Computed values

## Ni5Zn2Si (I4/mmm)
r2SCAN results
shear modulus: 75 GPa
Young's modulus (Y): 199 GPa

## Cs4Re6S13 (C2/c, monoclinic)
r2SCAN+rVV10 results
net magnetization: 0.00 μB/atom

## HfTa3Si2 (Fmm2, orthorhombic)
r2SCAN results
formation energy per atom: -0.64 eV/atom

## 2H-BaNiO3
HSE06 results
computed Eg (direct): 3.25 eV

## As4Te3S3 (Pmc21, orthorhombic)
r2SCAN with independent particles and HSE06's gap, where absorption reaches 1 per μm results
remark: by direct transitions alone, 0.04 eV above the indirect gap
threshold energy hν for an absorption coefficient of 1 per micron: 0.43 eV

## BaCa2Y6O12 (P-6, hexagonal)
HSE06 results
lattice thermal conductivity (LTC) along the highest-LTC direction, HSE06-BTE, 300 K: 5.01 W/mK

## Ba3B2N4 (P212121, orthorhombic)
HSE06 results
net magnetization: 0.00 μB/atom

## BaNb2O6 (Pbam)
r2SCAN results
shear modulus: 55 GPa
Young's modulus (Y): 144 GPa